With r2SCAN+rVV10 with HSE06 band edges, we obtain for hexagonal Cr2AlC(0001) on top of monoclinic Lu2WO6(001) (remark: this method failed a lab check: a barrier's change between two metals on one substrate) a φ_Bn of 0.761 eV and a φ_Bp of 3.98 eV.